Computed values

B1 La1 N1 Ni1 (space group No. 129), Ti in dilute solid solution by r²SCAN (remark: it replaces Ni; with a chemical potential of -0.26 eV for the replaced atom) → solution enthalpy referenced to the pure solute element 0.33 eV
C54 titanium disilicide, In in dilute solid solution by r²SCAN (remark: it replaces Si; with a chemical potential of 0.0 eV for the replaced atom) → solution enthalpy referenced to the pure solute element 1.76 eV
hafnium chromium phosphide (HfCrP) (space group No. 62), Mn in dilute solid solution by r²SCAN (remark: it replaces Cr; with a chemical potential of 0.0 eV for the replaced atom) → solution enthalpy referenced to the pure solute element -0.06 eV
cubic mercury telluride (space group No. 216), Mn in dilute solid solution by r2SCAN+rVV10 (remark: it replaces Hg; with a chemical potential of -0.32 eV for the replaced atom) → solution enthalpy referenced to the pure solute element -1.01 eV
face-centered cubic iridium, Ni in dilute solid solution by r²SCAN (remark: it replaces Ir) → solution enthalpy referenced to the pure solute element 0.18 eV, E_sol at the solubility limit 0.23 eV, volume difference relative to the pure host -2.7 Å³ per solute atom, magnetic moment of the solute atom 0.6 Bohr magnetons
Ni2In-type Zr₂Al, Fe in dilute solid solution by r²SCAN (remark: it replaces Al; with a chemical potential of -1.16 eV for the replaced atom) → solution enthalpy referenced to the pure solute element 0.59 eV
yttrium molybdenum carbide (YMoC₂) (space group No. 62), Cu in dilute solid solution by r²SCAN (remark: it replaces C; with a chemical potential of 0.0 eV for the replaced atom) → solution enthalpy referenced to the pure solute element 1.53 eV
lanthanum zinc germanide (La₂Zn₆Ge₃) (space group No. 189), Ga in dilute solid solution by r²SCAN (remark: it replaces Ge; with a chemical potential of -0.32 eV for the replaced atom) → solution enthalpy referenced to the pure solute element -0.27 eV
strontium nickel phosphide (SrNi₂P₂) (space group No. 139), Se in dilute solid solution by r²SCAN (remark: it replaces P; with a chemical potential of -0.56 eV for the replaced atom) → solution enthalpy referenced to the pure solute element -0.55 eV
skutterudite LaRu₄Sb₁₂, Al in dilute solid solution by r²SCAN (remark: it replaces Ru; with a chemical potential of -0.98 eV for the replaced atom) → solution enthalpy referenced to the pure solute element 0.15 eV
nickel zinc antimonide (NiZnSb) (space group No. 216), Al in dilute solid solution by r²SCAN (remark: it replaces Zn; with a chemical potential of -0.22 eV for the replaced atom) → solution enthalpy referenced to the pure solute element -0.77 eV
yttrium palladium germanide (YPd₂Ge₂) (space group No. 139), P in dilute solid solution by r²SCAN (remark: it replaces Ge; with a chemical potential of -0.35 eV for the replaced atom) → solution enthalpy referenced to the pure solute element -0.89 eV
La-Ru-Al compound La₅Ru₃Al₂ (space group No. 199), Cu in dilute solid solution by r²SCAN (remark: it replaces Al; with a chemical potential of -1.09 eV for the replaced atom) → solution enthalpy referenced to the pure solute element -0.08 eV
hexagonal tantalum disilicide, P in dilute solid solution by r²SCAN (remark: it replaces Si; with a chemical potential of -0.22 eV for the replaced atom) → solution enthalpy referenced to the pure solute element -0.19 eV
Ni3Ti-type TiPd₃, V in dilute solid solution by r²SCAN (remark: it replaces Ti; with a chemical potential of -2.16 eV for the replaced atom) → solution enthalpy referenced to the pure solute element -0.75 eV
Er-Cd compound ErCd₃ (space group No. 63), Al in dilute solid solution by r²SCAN (remark: it replaces Cd; with a chemical potential of -0.17 eV for the replaced atom) → solution enthalpy referenced to the pure solute element -0.14 eV
hexagonal Mn₃Sn (space group No. 194), Nb in dilute solid solution by r²SCAN (remark: it replaces Mn; with a chemical potential of 0.0 eV for the replaced atom) → solution enthalpy referenced to the pure solute element -0.10 eV
eta-AuSn₄ (space group No. 68), Sb in dilute solid solution by r²SCAN (remark: it replaces Sn; with a chemical potential of 0.0 eV for the replaced atom) → solution enthalpy referenced to the pure solute element 0.16 eV
Tm-Mn compound TmMn₁₂ (space group No. 119), Te in dilute solid solution by r²SCAN (remark: it replaces Mn; with a chemical potential of 0.0 eV for the replaced atom) → solution enthalpy referenced to the pure solute element 0.26 eV
Co2FeAl (space group Fm-3m), dilute Ni solute by r²SCAN (remark: it replaces Co; with a chemical potential of -0.45 eV for the replaced atom) → solution enthalpy referenced to the pure solute element -0.76 eV
C1 P1 V3 (space group No. 63), Ba in dilute solid solution by r²SCAN (remark: it replaces P; with a chemical potential of -1.99 eV for the replaced atom) → solution enthalpy referenced to the pure solute element 5.86 eV
L12 titanium trialuminide (space group No. 221), Co in dilute solid solution by r²SCAN (remark: it replaces Al; with a chemical potential of -0.22 eV for the replaced atom) → solution enthalpy referenced to the pure solute element -0.93 eV
nickel platinum silicide (NiPtSi₂) (space group No. 11), Ga in dilute solid solution by r²SCAN (remark: it replaces Si; with a chemical potential of -0.37 eV for the replaced atom) → solution enthalpy referenced to the pure solute element -0.51 eV
iron germanide (Fe₆Ge₅) (space group No. 12), dilute B substitutional on Ge (B_Ge) by r²SCAN (remark: with a chemical potential of 0.0 eV for the replaced atom) → solution enthalpy referenced to the pure solute element 0.47 eV